Calculated properties

HSE06 gives a defect pair of a zirconium atom occupying an aluminum lattice site and a scandium atom occupying an aluminum lattice site in 2H-aluminium nitride (charge -1, spin 1, about Cs symmetry, nucleus: Al with 4 N at 1.87 to 1.88 Å, 2.89 Å from the atom with the most spin, mean of 2 alike) an e²qQ/h of ²⁷Al of -3.03 MHz, an EFG asymmetry parameter η of 0.83, a Voronoi atomic spin population ρ of 0.057 electrons, a local s-channel spin population (PAW-sphere projection) of 0.001 electrons, a p contribution to the site's PAW-sphere spin magnetisation of 0.003 electrons and an atomic d spin population ρd (PAW sphere) of 0.010 electrons.
DD-PBE0 on HSE06 geometries gives a technetium atom occupying an aluminum lattice site in alpha-aluminium oxide (charge +3, spin 1/2, about C1 symmetry, nucleus: Al with 6 O at 1.79 to 2.11 Å, 2.91 Å from the atom with the most spin) an e²qQ/h of ²⁷Al of -4.19 MHz and a Voronoi atomic spin population ρ of 0.005 electrons.